GeMo4Si7 (Pmm2) / PBEsol / Debye temperature from elastic constants 725.4 K